A nearest-neighbor N_O–N_O pair in alpha-aluminum oxide (R-3c, #167) (charge +1, spin 1/2, about C1 symmetry, nucleus: Al with 5 O at 1.85 to 1.97 Å and 1 N at 2.04 Å, 2.04 Å from the atom with the most spin) was studied in HSE06 (remark: the isotropic part lacks core polarization), where its principal ²⁷Al hyperfine value (smallest in size) equals -6.39 MHz, its principal ²⁷Al hyperfine value (middle in size) equals -10.9 MHz and its principal ²⁷Al hyperfine value (largest in size) equals -11.4 MHz.